- Ta₂GaC MAX phase (P6₃/mmc), substitutional Pd on the Ta site, substituted fraction x = 1/16: r²SCAN DOS near E_F (about ±0.4 eV) 0.357 states/eV per atom